Q: What does DFT-PBEsol give for Sr substituting for La in Mg2LaAg (space group F-43m) (1 in 8)?
A: The ΔE_sub is 0.68 eV.

Task: estimate the hybrid DFT (HSE06) result for Hf₃Zr₃GaSb₂ (space group P-62m).
Answer: enthalpy of formation -0.73 eV atom⁻¹

Q: What does DFT (r2SCAN) give for GdAgGe (space group P-62m)?
A: The density of states N(E) averaged over approximately E_F ± 0.4 eV is 0.177 states/eV per atom, the spin polarization near the Fermi level is 8.91 % and the largest local magnetic moment (spin contribution) is 7.092 Bohr magnetons.

Q: What does DFT-PBEsol give for Sc₂Zr₂Ag (110) (space group I4/mmm) (9.0 Å film)?
A: The surface energy γ is 1.41 J/m2.

Task: estimate the DFT (r2SCAN) result for CdMg₃Zn₂Te₆ (space group Cm).
Answer: calculated band gap 2.10 eV

Q: What does hybrid DFT (HSE06) give for CaYPS (space group R3m) (remark: doubtful)?
A: The electron effective mass m* is 0.31 m0.

Task: estimate the DFT-PBEsol result for a Pt-for-Ag substitution in MgIrAgIn (space group F-43m) (1 in 8).
Answer: density of states N(E) averaged over approximately E_F ± 0.4 eV 0.378 states/eV per atom

Q: What does hybrid DFT (HSE06) give for a (010) film of Cs2Se (about 10 Å thick)?
A: The E_vac − E_VBM is 3.10 eV.

Task: estimate the DFT (LDA) result for Sc₃Zn₄Si₂ (10-10) (space group P-62m) (16.7 Å film) (remark: doubtful: it includes the strain energy of another functional's geometry).
Answer: surface energy γ 2.01 J/m2

Q: What does HLE17 give for a neutral In vacancy in In2TeS4 (space group I4/m) (28-atom cell)?
A: The calculated largest spacing between adjacent energy levels near the Fermi level is 1.322 eV and the calculated HOMO-LUMO gap is 0.157 eV.

Q: What does DFT-PBEsol give for CuAgAu₂Ga₄O₈ (space group C2/m)?
A: The electron effective mass m* is 0.79 m0.

Task: estimate the DFT (r2SCAN) result for a Cd-for-Al substitution (6-fold site) in Ba₃Mg₂Al₇ (space group R-3m) (1 in 28).
Answer: density of states N(E) averaged over approximately E_F ± 0.4 eV 0.434 states/eV per atom